DFT results

compound	space group	system	method	remark	result
product complex of the gas-phase abstraction Ru(CH2CHCHCH2)(PhEt) + OH → Ru(cyclo[C(CHCH3)CHCHCHCHCH])(CH2CHCHCH2) + H2O	-	doublet; PhEt: ethylbenzene	ωB97X-D3(BJ)	-	C-H distance (bond that the reaction breaks) 3.69 Å; C-H Mayer bond order (bond that the reaction breaks) 0.00; O-H distance (bond that the reaction forms) 0.98 Å; O-H Mayer bond order (bond that the reaction forms) 0.95
an N vacancy near the interface of Si3N4 on the polar faces of GaN	-	1.4 Å into the GaN from interface 1, the Ga face, (0001), of GaN against Si3N4, at a site bonded to 4 Ga	HSE	one site in one model	net spin moment (charge state 0) 1 μB; shortest distance across the vacancy, Ga-Ga (charge state 0) 2.85 Å; largest Hirshfeld spin of one atom, on Ga (charge state 0) 0.21 μB
a-Si3N4 slab terminated by NH2 (4.3 nm⁻²) and NH (4.3 nm⁻²)	-	(1-ethyl-1,4-cyclohexadiene)(ethylbenzene)ruthenium adsorbed on a full inhibitor layer of acetylacetone (enol) (bound by Hacac + NH2* → C5H7O2* + NH3; 3.4 per nm²), lateral cell area 1.16 nm², under 10 Pa of gas	transition-state theory on optB88-vdW//r2SCAN+rVV10	not checked against measurements; crowded by its periodic images; one patch of a glass that a learned potential made; the slab has a lower form; with estimated vibrations	log10 of the equilibrium fractional coverage by the intact molecule, ignoring reactions (250 °C) -4.4
lanthanum-doped tetragonal ZrO2 (space group P42/nmc) with La on 12.5% of its cation sites and compensating vacancies on 3.12% of its O sites	-	on a (001) polar-phase template at -2% epitaxial strain, in its own energetically favored orientation, one Zr28La4O62 quasirandom configuration	r²SCAN	not checked against measurements; the tetragonal cell is distorted, and is tetragonal only on average	calculated band gap (counting any defect levels) 4.35 eV
single Mo adatom on W(110) with 0.25 ML Sn substituted into the top layer	-	-	transition-state theory on r2SCAN+rVV10	not checked against measurements; the added element's arrangement is assumed; the prefactor is assumed, and may be tenfold off	rate per path of exchange with a surface atom (25 °C) 2.5e-22 s⁻¹; rate per path of exchange with a surface atom (100 °C) 1.8e-15 s⁻¹; rate per path of exchange with a surface atom (250 °C) 1.3e-07 s⁻¹; rate per path of exchange with a surface atom (400 °C) 0.0028 s⁻¹
unsupported (110) thin film of fluorite-structured CeO2 (Fm-3m) with 8 cation layers	-	surface loading of 2 H2O for every 42 Å² of each face	r2SCAN+rVV10	not checked against measurements	change from the bulk in the spacing between cation layers 1 and 2 (counted from the surface, mean of both faces) -5.3 %; change from the bulk in the spacing between cation layers 2 and 3 (counted from the surface, mean of both faces) 2.4 %; change from the bulk in the spacing between cation layers 3 and 4 (counted from the surface, mean of both faces) -1.0 %; change from the bulk in the spacing between cation layers 4 and 5 (counted from the surface, mean of both faces) 0.8 %
InGaZnO4	P2/m	P on O's site, with its cations ordered, on the O site with 2 Ga + 2 Zn neighbours at a mean 2.03 Å, net spin 1 μB at charge +2 and 0 μB at charge +1	HISS	one charge is never the lowest (negative U); such barriers missed their lab check, and real ones can be far lower	classical capture barrier from the configuration-coordinate curves (electron capture at charge +2) 0.26 eV; Marcus capture barrier (electron capture at charge +2) 0.32 eV; classical capture barrier from the configuration-coordinate curves (hole capture at charge +1) 0.16 eV; Marcus capture barrier (hole capture at charge +1) 0.11 eV
film of HfO2 on nitrided-SiO2/Si(001)	-	model's 2 Si atoms bonded to two Si, one H and one O in the Si in a stack	PBEsol on HSE06 geometries	atoms' shifts narrowly missed their lab check; one small model of the interface; the frozen core made Si's shifts 12% too large in test molecules	mean initial-state Si 2p binding-energy shift (relative to the mean line inside the Si) 0.43 eV; lowest initial-state Si 2p binding-energy shift (relative to the mean line inside the Si) 0.36 eV; highest initial-state Si 2p binding-energy shift (relative to the mean line inside the Si) 0.50 eV
In-Ga-Zn oxide (amorphous, 3:2:1 metal atomic ratio)	-	O atom (neighbours Ga at 1.81 Å (which has 4 O), In at 2.15 Å (6 O), In at 2.16 Å (4 O); 2.86 Å from the defect) at an O vacancy holding one H (charge -1; as H on metal; the missing O was bonded to 2 In, 1 Ga and 1 Zn; nearest metals Ga at 2.1 Å, In at 2.1 Å, Zn at 2.4 Å, In at 2.5 Å and In at 3.6 Å)	r²SCAN	not checked against measurements; a learned potential made the glass; metals trap two of the electrons, and in HSE06 such forms are almost never as stable as charge +1; includes a lasting rearrangement of the glass; without the cell's charged background, about 0.2 eV higher per unit of positive charge; with the core hole its sign may differ	initial-state O 1s binding-energy shift (relative to its element's mean in the defect-free film) -0.58 eV; initial-state O 1s binding-energy shift (relative to the same atom without the defect) -0.71 eV
alpha-Al2O3	R-3c	C on Al's site next to Mg on Al's site, charge 0, C1 symmetry, local vibrational mode: the 2nd highest of 3	r²SCAN	its lab check passed, but had no case like this	harmonic wavenumber 1358 cm-1; harmonic wavenumber (¹³C in place of ¹²C at the defect's C) 1319 cm-1
bare Ir(111)	-	surface Ir atom (bonded to H and 9 Ir; 0.1 Å above the adsorbate-free surface's top heavy atom) beside the adsorbed product of the step NH3 → NH2* + H* (NH3 dissociates at a bond to H), coverage 0.98 per nm²	RPBE ΔSCF on r2SCAN+rVV10 geometries	the product may have lower forms	core-level Ir 4f7/2 binding energy (from the Fermi level, calibrated to one measured line) 60.57 eV; core-level Ir 4f7/2 binding-energy shift (relative to the substrate's own line) -0.24 eV
reaction Ru(C2H5)Cp(CO)2* → Ru(C2H5)Cp(CO)* + CO* on Ru(0001)	-	-	r2SCAN+rVV10//rev-vdW-DF2	this method puts whole depositions too far uphill	reaction energy (each species adsorbed separately) -0.67 eV
In-Ga-Zn oxide (amorphous, 10:1:1 metal atomic ratio)	-	O atom (neighbours Zn at 1.94 Å (which has 4 O), In at 2.05 Å (5 O), In at 2.12 Å (6 O); 3.88 Å from the defect) at an O vacancy holding one H (charge -1; as H on metal; the missing O was bonded to 4 In; nearest metals In at 2.2 Å, In at 2.2 Å, In at 2.2 Å, In at 2.3 Å and In at 3.6 Å)	LAK on r2SCAN geometries	such values missed their lab check; a learned potential made the glass; it may ionize in a larger cell; metals trap two of the electrons, and in HSE06 such forms are almost never as stable as charge +1; the sign means little, as η is near 1	quadrupole coupling C_Q of ¹⁷O -2.16 MHz; field-gradient asymmetry η 0.82
H-free a-SiO_xC_y with 9 at.% C (cell composition Si42C10O64)	-	one CH4 molecule, at the minimum-energy site of one simulation cell, centre 3.34 Å from the closest atom of the guest-free glass, closest contact H···O = 2.77 Å	PBE0-D3(BJ) on r2SCAN+rVV10 geometries	not checked against measurements; the glass is a bond-switching model	solution energy (from the free gas, negative if bound) -0.36 eV
H-terminated AlN(0001)-(2×2) with N adatoms	-	reaction SiH4(g) + H* → SiH3* + H2(g) (exchange with a surface group; the molecule's H atom bonds to the surface group's H atom, and the rest of the molecule stays on the surface) at a surface N adatom, in-plane supercell area 1.00 nm²	RPBE//r2SCAN+rVV10	not checked against measurements; the product isn't quite the equation's	reverse barrier (from the adsorbed products) 0.38 eV
gaseous SnClI3	-	name: chlorotriiodotin	binary-encounter-Bethe (BEB) theory on Hartree-Fock orbitals with an ωB97M-V threshold	not checked against measurements	total electron-impact ionization cross section at 70 eV 20.8 Å²; total electron-impact ionization cross section at 100 eV 19.1 Å²; total electron-impact ionization cross section at 200 eV 13.9 Å²; total electron-impact ionization cross section at 500 eV 7.66 Å²; total electron-impact ionization cross section at 1000 eV 4.52 Å²
bare Mo(110) surface	-	reaction Mo(CO)6 → Mo(CO)6* (between the inhibitors) at a full inhibitor layer of trimethylamine (bound by NMe3 → C3H8N* + ½ H2; 3.3 per nm²), in-plane cell area 1.54 nm²	optB88-vdW//r2SCAN+rVV10	not checked against measurements; the top may be a constrained point on the way into the layer	transition-state energy (relative to the separated reactants) -0.15 eV
amorphous In-Zn-O with In:Zn = 1:2	-	O atom (neighbours In at 2.07 Å (which has 5 O), In at 2.16 Å (6 O), In at 2.19 Å (5 O), In at 2.24 Å (5 O); 2.63 Å from the defect) at interstitial H (charge -1; as H on metal; nearest metals In at 1.9 Å, In at 1.9 Å, In at 3.1 Å, Zn at 3.1 Å and Zn at 3.2 Å)	HSE06 on r2SCAN geometries	such values missed their lab check; a learned potential made the glass; usually not the lowest form at this charge; the sign means little, as η is near 1	quadrupole coupling C_Q of ¹⁷O 2.71 MHz; field-gradient asymmetry η 0.98
single W-for-Si substitution 4.9 Å under the mixed Ni–Si termination of NiSi(111)	-	indices refer to a cell with b < a < c	BEEF-vdW on rescaled rev-vdW-DF2 geometries	the same calculation in rev-vdW-DF2 missed its lab check on pure metals	substitution energy (W taken from solid W, Si returned to solid Si) 2.84 eV
the gas-phase reaction Ir(CO)4 → Ir(CO)3 + CO	-	-	r2SCAN-D4//PBE0-D3(BJ)	not checked against measurements	bond dissociation enthalpy at 298 K 152.8 kJ/mol
gas-phase reaction Se(hmds)2 → Se(hmds) + hmds	-	hmds: bis(trimethylsilyl)amido	ωB97M-V//PBE0-D3(BJ)	not checked against measurements	bond dissociation enthalpy at 298 K 236.2 kJ/mol; Gibbs energy of reaction at 298 K and 1 bar 162 kJ/mol; Gibbs energy of reaction at 500 K and 1 bar 110 kJ/mol; Gibbs energy of reaction at 700 K and 1 bar 59 kJ/mol
unsupported (001) nanosheet comprising 8 cationic layers of orthorhombic Pca21-HfO2	-	P along c, adsorption of 1 OH⁻ on the P+ surface and 1 H⁺ on the P− surface per 26 Å²	r2SCAN+rVV10	not checked against measurements	mean bond length of O bound to 2 cations (at the polarization's negative face) 2.00 Å; mean Bader charge of O bound to 2 cations (at the polarization's negative face) -1.25 e; mean bond length of O bound to 3 cations (at the polarization's negative face) 2.16 Å; mean Bader charge of O bound to 3 cations (at the polarization's negative face) -1.35 e; mean bond length of OH bound to 2 cations (at the polarization's negative face) 2.16 Å; mean Bader charge of OH bound to 2 cations (at the polarization's negative face) -0.67 e
In-Ga-Zn oxide (amorphous, 1:3:2 metal atomic ratio)	-	O atom (bonded to 3 Ga and 1 Zn; to 2 Ga and 1 Zn without the defect; 2.51 Å from the defect) at an O vacancy holding two H (charge 0; as two H on metals; the missing O was bonded to 2 Ga and 1 Zn; nearest metals Ga at 1.9 Å, Ga at 2.0 Å, Zn at 2.2 Å, Ga at 3.1 Å and Ga at 3.2 Å)	LAK on r2SCAN geometries	such values missed their lab check; a learned potential made the glass	quadrupole coupling C_Q of ¹⁷O -4.15 MHz
interstitial O at the Al3Sc(111)/N-terminated TiN(111) coincidence interface	-	area per solute 0.87 nm², supercell with 1:4 surface cells, rotation angle 0°, in-plane strains in TiN of -3.4% and -3.4%	RPBE	not checked against measurements; an idealized interface, with no sites tried inside the TiN	segregation energy from an interstitial site in bulk Al3Sc (negative if bound) (most stable site) -0.86 eV
gas-phase reaction cyclo[CH(SiI3)CHCHCHCH] → cyclo[CHCHCHCHCHI] + SiI2	-	-	transition-state theory on ωB97M-V//PBE0-D3(BJ) with Lindemann falloff	this method missed its lab check on main-group rates; the saddle lies below the separated products	log10 of the rate constant in s⁻¹ (300 °C, in 100 Pa of N2) -11.1
P-4m2 Si3Ge with 7.5×10²⁰ Sb atoms/cm³ occupying 2.08% of the Si positions	-	ordered alloy, periodic array of neutral dopants, site beside 2 Si and 2 Ge, at the undoped r2SCAN lattice, site symmetry mm2, no spin-orbit coupling	r²SCAN	not checked against measurements; another form is close in energy, and other methods may prefer it	shift of the valence band edge on doping (aligned at the host's cores) -0.043 eV; spectral weight kept by the valence band edge 99 %; share of the valence band edge on Sb 2.8 %; shift of the conduction band edge on doping (aligned at the host's cores) -0.052 eV; spectral weight kept by the conduction band edge 99 %; share of the conduction band edge on Sb 3.4 %
bare C54-TiSi2(001) slab	-	tetrakis(dimethylamido)hafnium adsorbed on a full inhibitor layer of pyridine (bound by pyridine → C5H4N* + H*; 3.8 per nm²), less one molecule per cell,, in-plane cell area 1.57 nm²	transition-state theory on rev-vdW-DF2//r2SCAN+rVV10	not checked against measurements; the slab has a lower form; with estimated vibrations	Arrhenius activation energy of molecular desorption (250 °C) 0.72 eV; log10 of the rate constant of molecular desorption in s⁻¹ (150 °C) 10.5; log10 of the rate constant of molecular desorption in s⁻¹ (250 °C) 12.2
Si(100)(2×1)-I, one I atop each dimer atom	-	etch step (*Si)2(*SiI)SiI + I(g) → (*Si)2SiI2 + *SiI• (I• breaking the Si-Si dimer bond), 1.18 nm² slab cell	RPBE//r2SCAN+rVV10	r2SCAN+rVV10 missed its lab check on barriers; a higher saddle may lie on the way; includes the strain of a crowded layer; semilocal DFT tends to lower or remove radicals' barriers; the saddle may be that of another motion; without the halogen atom's spin-orbit coupling	transition-state energy (relative to the separated reactants) 1.97 eV
Si2N2O	Cmc21	B on Si's site next to a vacancy of N, charge 0	r²SCAN	such values missed their lab check	initial-state N 1s binding-energy shift from the perfect crystal (mean over 2 atoms 2.8 Å from the defect's centre) 0.15 eV; initial-state Si 2p binding-energy shift from the perfect crystal (one atom 2.9 Å from the defect's centre) 0.11 eV; initial-state Si 2p binding-energy shift from the perfect crystal (one atom 3.3 Å from the defect's centre) 0.03 eV; initial-state O 1s binding-energy shift from the perfect crystal (one atom 3.4 Å from the defect's centre) 0.03 eV; initial-state Si 2p binding-energy shift from the perfect crystal (one atom 3.4 Å from the defect's centre) 0.21 eV; initial-state Si 2p binding-energy shift from the perfect crystal (one atom 3.5 Å from the defect's centre) -0.09 eV
CH3CC adsorbed on Si-terminated hexagonal MoSi2(10-11)	-	-	rev-vdW-DF2	this method missed its lab check	formation energy (against CH4(g) and H2(g)) 2.87 eV
pristine Rh(111)	-	C atom (in C2H6Al; bonded to 3 H and Al, and to Rh of the surface) of reacted AlHMe2 (split into C2H6Al (on Rh) and H (on Rh)), surface coverage 1.01 nm⁻²	r2SCAN on r2SCAN+rVV10 geometries	other products may be lower	Bader charge of C (ground state) -0.34 e; Bader charge of C (with the core hole, counting its charge) -1.21 e; adsorbate's gain of Bader electrons with the core hole (which overstates the charge transfer) 0.68
methylated amorphous SiO2 as a model for SiOCH, with 2.8 Si–CH3 nm⁻² and 1.4 OH nm⁻²	-	reaction O-H* + Ru(C6H6)(chd) → O-Ru(chd)(C6H6·H)* (Ru(C6H6)(chd) = (benzene)(1,3-cyclohexadiene)ruthenium), in-plane cell area 1.45 nm²	ωB97M-V//r2SCAN+rVV10	not checked against measurements; one patch of a glass that a learned potential made; the slab may have a lower form	reaction energy (from the separated reactants to the adsorbed products) 0.00 eV